With r²SCAN, we obtain for Mn at the (10-12)[1-210] symmetric tilt grain boundary in hcp Ru (substituting for Ru 1.9 Å from the boundary plane, one solute atom per 0.69 nm²) (remark: this method missed its lab check) a dopant or impurity segregation energy, bulk Ru substitutional site as zero (negative if trapped) of -0.15 eV.
Calculations on Zr(NEtMe)4 adsorbed on α-quartz SiO2(0001) with 9.7 geminal silanols per nm² (coverage 0.70 per nm², reacted: ZrC12H33N4 (with H from the surface, on O), 1 C-H bond opened and 1 N-H bond formed) with rev-vdW-DF2//r²SCAN+rVV10 (remark: the same calculation in r2SCAN+rVV10 missed its lab check; other products may be lower) yield an adsorption energy of the reacted state relative to the gas-phase molecule (negative if exothermic) of -1.80 eV.
Calculations on the etch step *Al + *OH + HF(g) + H2O(g) → *Al-F + H2O(g) + H2O(g) (HF turning OH into H2O, with H2O as the proton's relay) on amorphous Al2O3 with 7.2 OH per nm² (1.11 nm² cell) with RPBE//r²SCAN+rVV10 (remark: not checked against measurements; a better way to the gas may need less; one patch of a glass that a learned potential made; the surface is metastable, as it has a lower form) yield a combined desorption energy of the two gas-phase products of 0.07 eV.
Calculations on an O atom (bonded to 1 In, 1 Ga and 2 Zn; to 1 In, 1 Ga and 1 Zn without the defect; 2.56 Å from the defect) at an O vacancy (charge +2; the missing O was bonded to 1 In and 3 Zn; nearest metals Zn at 2.0 Å, Zn at 2.1 Å, In at 2.3 Å, Zn at 2.6 Å and In at 3.2 Å) in a-InGaZnO<sub>4</sub> with r²SCAN (remark: not checked against measurements; a learned potential made the glass; without the cell's charged background, about 0.2 eV higher per unit of positive charge; with the core hole its sign may differ) yield an initial-state oxygen 1s core-electron binding energy minus its mean value in the film without defects of 0.85 eV and an initial-state chemical shift of the O 1s XPS binding energy from the same atom's defect-free value of 0.93 eV.
With optB88-vdW//rev-vdW-DF2, we obtain for the dissociation of adsorbed BN into adsorbed B and N on the Ru/Si-terminated (110) surface of CsCl-type RuSi (remark: the same calculation in rev-vdW-DF2 missed its lab check; the surface itself rearranges; only an estimate, as no saddle converged) an E<sub>a</sub> from the adsorbed reactant of 1.49 eV.
With PBE0-D3(BJ)/SMD//B3LYP-D4, we obtain for the aqueous-phase H<sub>2</sub>O<sub>2</sub> oxidation of the Si-Si bond in a SiH(GeH<sub>3</sub>)<sub>2</sub>-SiH<sub>3</sub> cluster representing SiGe (single-step oxidation in 1 M etchant, 3 extra water molecules treated explicitly) (remark: this method missed its lab check) a Gibbs free energy barrier at 25 °C (largest rise from the reactants or any preceding minimum) of 119.8 kJ mol⁻¹ and a log10 of the pseudo-first-order Eyring rate constant per bond in s⁻¹ at 25 °C and 1 mol/L etchant of -8.2.
Calculations on N on Si's site with added H near the interface of pseudomorphic Si0.75Ge0.25 on Si(001) (3.7 Å from interface 1 on the Si side) with HISS (remark: one site in one model; not checked against measurements) yield an energy of reaction for passivation, with the atomic chemical potential fixed by H<sub>2</sub> molecules and E<sub>F</sub> at the centre of the Si<sub>0.75</sub>Ge<sub>0.25</sub> band gap (negative if energy is released) of -0.75 eV.
Calculations on Heusler Cu<sub>2</sub>TiIn (space group Fm-3m, No. 225) (cell and coordinates from the r²SCAN meta-GGA) with LAK + Boltzmann transport with a constant mean free path (remark: the same calculation in r2SCAN missed its lab check) yield a low-field Hall coefficient R<sub>0</sub> at T = 295 K of -2.21 ×10⁻¹⁰ m³/C.
Calculations on a 5-layer stack of MoS2 in AbA BcB CaC AcA CbC stacking (stacking listed bottom to top, anions in uppercase) with rev-vdW-DF2 (remark: not checked against measurements) yield an interplanar spacing across the van der Waals gap between layers 1 and 2 from the bottom of 3.018 Å, an interplanar spacing across the van der Waals gap between layers 2 and 3 from the bottom of 3.017 Å, an interplanar spacing across the van der Waals gap between layers 3 and 4 from the bottom of 3.041 Å and an interplanar spacing across the van der Waals gap between layers 4 and 5 from the bottom of 3.019 Å.
Calculations on the isolated neutral Zn–Pd diatomic system (zero of energy at infinitely separated atoms, lowest electronic state obtained) with scalar-relativistic r²SCAN (remark: not checked against measurements) yield an energy relative to the separated atoms at R = 0.7 Å of 615.4 eV, an energy relative to the separated atoms at R = 0.8 Å of 369.3 eV, an energy relative to the separated atoms at R = 0.9 Å of 230.4 eV, an energy relative to the separated atoms at R = 1 Å of 145.7 eV, an energy relative to the separated atoms at R = 1.1 Å of 92.43 eV and an energy relative to the separated atoms at R = 1.2 Å of 58.29 eV.
With rev-vdW-DF2//r²SCAN+rVV10, we obtain for the etch step (*Si)SiHF2 + HF(g) → *SiH + SiHF3(g) (HF breaking the last Si-Si back bond) on (111) surface of silicon with one H atop every top-layer Si atom (cell area 1.15 nm²) (remark: r2SCAN+rVV10 missed its lab check on barriers) a reaction barrier with respect to the adsorbed reactant of 1.34 eV, a TS energy relative to separated reactants of 1.10 eV and a reverse activation barrier relative to the adsorbed products of 2.54 eV.
With r²SCAN+rVV10, we obtain for the 180° domain wall on (100) in polar orthorhombic (Pca21) HfO2 (with the tetragonal pattern kept and the polar layers shifted by half a cell, at -3% biaxial strain across the polar axis) (remark: not checked against measurements) a calculated energy band gap (of a single domain, on the supercell's k-mesh) of 4.9 eV, a calculated energy band gap (with the walls, on the supercell's k-mesh) of 4.8 eV, a valence-band edge shift with respect to the single domain of 0.07 eV and an E<sub>c</sub> − E<sub>c</sub>(single domain) of 0.01 eV.
With PBEsol ΔSCF on r²SCAN geometries, we obtain for interstitial C in beta-Si3N4 (space group P63/m) (charge +2, atom: Si with 4 N at 1.70 to 1.96 Å and 1 C at 2.04 Å, 2.0 Å from the defect) (remark: such values missed their lab check; the frozen core may make Si's shifts 10 to 20% too large) a Si 2p core-level binding energy shift from the defect-free crystal of 1.35 eV.
With r²SCAN+rVV10//rev-vdW-DF2, we obtain for Br atom adsorbed on the Si-terminated (112) surface of tetragonal MoSi<sub>2</sub> (remark: the same calculation in rev-vdW-DF2 missed its lab check) an adsorbate binding energy (negative = attractive) of -3.37 eV and a formation energy referenced to gas-phase HBr and H<sub>2</sub> of -1.68 eV.
Calculations on the reaction Ir(cyclo[CCH2CH2CHCHCH2CH2CH])(Cp)* → Ir(Cp)* + cyclo[CCH2CH2CHCHCH2CH2CH]* on Ir(211) with rev-vdW-DF2 (remark: this method puts whole depositions too far uphill) yield a reaction energy for separately adsorbed reactants and products of -0.75 eV.
Calculations on a Zn atom (bonded to 5 O; 3.31 Å from the defect) at an O vacancy (charge 0; the missing O was bonded to 2 Ga and 1 Zn; nearest metals Ga at 1.5 Å, Ga at 1.8 Å, Ga at 3.2 Å, Zn at 3.3 Å and Zn at 3.4 Å) in amorphous In-Ga-Zn oxide (In:Ga:Zn = 1:1:2) with HSE06 on r²SCAN geometries (remark: such values missed their lab check; a learned potential made the glass; includes a lasting rearrangement of the glass) yield a ⁶⁷Zn quadrupolar coupling constant C_Q of -24.4 MHz.
With harmonic transition-state theory on r²SCAN+rVV10//rev-vdW-DF2, we obtain for the reaction CHOH* → HCO* + H* on Ni/Si-terminated NiSi(111) (remark: the same calculation in rev-vdW-DF2 missed its lab check on barriers) a log10 of the rate constant of the forward reaction in s⁻¹ at 200 °C of 9.0, a log10 of the rate constant of the forward reaction in s⁻¹ at 300 °C of 9.7, a log10 of the rate constant of the forward reaction in s⁻¹ at 400 °C of 10.2 and a log10(k<sub>rev</sub>/s⁻¹) at 300 °C, per site at unit coverages of -2.3.
Calculations on gaseous VBr with ωB97M-V//PBE0-D3(BJ) yield a spin multiplicity of the lowest-energy spin state of 5.
With scalar-relativistic LDA, we obtain for the isolated neutral S–Cr diatomic system (zero of energy at infinitely separated atoms, lowest electronic state obtained) (remark: not checked against measurements) an energy relative to the separated atoms at R = 1.8 Å of -3.717 eV and an energy relative to the separated atoms at R = 2 Å of -4.411 eV.
With r²SCAN+rVV10, we obtain for a vacuum-separated ZrO<sub>2</sub> (001) slab containing 6 cation layers and constructed from the monoclinic structure (space group P21/c) (2 O per face in a 27 Å² surface unit cell, each replaced with 2 F) (remark: not checked against measurements) a cation layer 1 effective coordination number (layers numbered from the surface, mean of top and bottom) of 6.6, a cation layer 2 effective coordination number (layers numbered from the surface, mean of top and bottom) of 6.8 and a cation layer 3 effective coordination number (layers numbered from the surface, mean of top and bottom) of 6.8.
Calculations on (001)-oriented polar orthorhombic ZrO<sub>2</sub> (space group Pca2_1) between short-circuited (110)-oriented tantalum electrodes (8 cation planes thick, bcc Ta strained to fit the film, abrupt single-domain model, polarization counted from cubic fluorite, planes counted from the interface that the polarization points away from) with r²SCAN+rVV10 (remark: not checked against measurements) yield an out-of-plane polar cation–anion displacement in cation layer 2 of 0.29 Å, an out-of-plane polar cation–anion displacement in cation layer 3 of 0.30 Å, an out-of-plane polar cation–anion displacement in cation layer 4 of 0.31 Å, an out-of-plane polar cation–anion displacement in cation layer 5 of 0.31 Å, an out-of-plane polar cation–anion displacement in cation layer 6 of 0.32 Å and an out-of-plane polar cation–anion displacement in cation layer 7 of 0.33 Å.
Calculations on the gas-phase dissociative electron attachment e⁻ + n-C3F7OCH3 → CF3CF2CF2OCH2⁻ + H (parent molecule: heptafluoropropyl methyl ether) with r²SCAN-D4//ωB97X-D3(BJ) (remark: not checked against measurements) yield a thermochemical reaction threshold ΔE(0 K) of 3.17 eV.
With DD-RSH-CAM, we obtain for Ta at an interstitial site in As<sub>2</sub>Se<sub>3</sub> (space group C2/m, No. 12) (remark: a lower state may be missing; the guest may have taken a host atom's site; spin-orbit coupling matters here, and is left out; less sure for a partly filled d or f shell; this method missed its lab check) a charge-state transition level (-1/+3) referenced to the VBM of 0.68 eV and a charge-state transition level (-1/+3) under the CBM of 0.26 eV.
With harmonic transition-state theory on RPBE//rev-vdW-DF2, we obtain for the reaction Mo((CH3)3CN)2Cl2* → Mo(CH3C(CH2)(CH3)N)((CH3)3CN)Cl2* + H* on Mo(110) precovered with 6.8 N per nm² (1.75 nm² cell) (remark: the surface itself rearranges; the layer rearranges into a higher form than its reference, and a lower one may exist; it may split as it lands; the reactant is unbound in this method, so this means little) a log10 of the rate constant of the forward reaction in s⁻¹ at 200 °C of 2.5, a log10 of the rate constant of the forward reaction in s⁻¹ at 300 °C of 4.3 and a log10 of the rate constant of the forward reaction in s⁻¹ at 400 °C of 5.5.
With PBE0-D3(BJ)/SMD//B3LYP-D4, we obtain for Si-O scission by HF<sub>2</sub>⁻(aq) in Si(OH)<sub>3</sub>-OSn(OH)<sub>3</sub> (Sn silicate cluster) (3 extra explicit H2O, [etchant] = 1 M, associative pathway) (remark: this method missed its lab check; the metal has fewer neighbors than in many solids, so may react far more easily than its film; the metal may hold too few waters; forms with a further bridge, which can be much lower, were left out) a Gibbs free energy barrier at 25 °C (largest rise from the reactants or any preceding minimum) of 50.0 kJ mol⁻¹ and a log10 of the pseudo-first-order Eyring rate constant per bond in s⁻¹ at 25 °C and 1 mol/L etchant of 4.0.
With DD-RSH-CAM, we obtain for As at an interstitial site in cuprite Cu<sub>2</sub>O (remark: this charge state isn't settled) a d<sub>min</sub>(As–Cu), q = +1 of 2.38 Å, a d<sub>min</sub>(As–Cu), q = 0 of 2.30 Å and a d<sub>min</sub>(As–O), q = -1 of 1.82 Å.
With HSE, we obtain for a Ni atom occupying an Al lattice site in AlSb (chemical potentials referenced to the elemental phases) (remark: a hybrid suits this metal reservoir poorly; not checked against measurements) a formation energy (E<sub>F</sub> = E<sub>g</sub>/2) of 1.04 eV, an equilibrium charge state for a mid-gap Fermi level of -1 e, an E<sub>f</sub>(q = 0, E<sub>F</sub> = E<sub>VBM</sub>) of 1.54 eV, an E<sub>f</sub>(q = -1, E<sub>F</sub> = E<sub>VBM</sub>) of 1.92 eV and an E<sub>f</sub>(q = -2, E<sub>F</sub> = E<sub>VBM</sub>) of 3.12 eV.
With HSE06 on r²SCAN geometries, we obtain for an O atom (bonded to 2 Ga and 2 Zn at 1.82 to 2.32 Å) in amorphous In-Ga-Zn-O (In:Ga:Zn = 1:2:1) (undefected host, quenched structure no. 2) (remark: such values missed their lab check; a learned potential made the glass; the sign means little, as η is near 1) an oxygen-17 quadrupolar coupling C_Q of -3.68 MHz.
Calculations on the Al_n cluster (n = 4) on a 4H-SiC(0001) slab with all top Si atoms singly H-terminated (without surface reaction) with HSE06+D3(BJ)//r²SCAN+rVV10 (remark: the same calculation in r2SCAN+rVV10 missed its lab check; a larger cell may hold a lower, longer shape; the program warned about an electronic state) yield an energy of the heaped or upright form less the flat-lying form of 0.64 eV.
Calculations on B at an interstitial site in Ge (dopant-favourable growth limit, μ_B − μ_B(elemental) = -0.02 eV) with r²SCAN with HSE06 band edges (remark: an unsure finite-size correction; a lower state may be missing; not checked against measurements) yield an E<sub>f</sub>(q = 0, E<sub>F</sub> = E<sub>VBM</sub>) of 4.28 eV and an E<sub>f</sub>(q = -1, E<sub>F</sub> = E<sub>VBM</sub>) of 4.76 eV.
With GGA-PBEsol, we obtain for RP-phase Sr<sub>2</sub>TiO<sub>4</sub> ((001) film clamped to the lattice of SrRuO3, space group I4/mmm, the ideal Ruddlesden-Popper cell's axes a ≤ b) (remark: the same calculation in r2SCAN+rVV10 missed its lab check; r2SCAN+rVV10 missed a lab check of how strain shifts anatase's soft mode) a wavenumber of the soft transverse optical phonon polarised along a of 98 1/cm, an ω<sub>soft</sub> (E ∥ b) of 98 1/cm, a soft-mode frequency along the c axis of 212 1/cm, a soft-mode fraction of the ionic dielectric constant along a of 0.91, a soft-mode dielectric strength normalised to the sum over all polar phonons (E ∥ b) of 0.91 and a fractional soft-mode contribution to ε<sub>ion</sub> along c of 0.32.
With r²SCAN, we obtain for an O vacancy in amorphous In-Ga-Zn oxide (In:Ga:Zn = 2:1:1) (171-atom sample no. 3, Fermi level at the conduction band minimum, against ½O2) (remark: a learned potential made the glass; not checked against measurements) a formation energy of the most stable site plus percolation barrier for migration, charge +2 of 2.91 eV.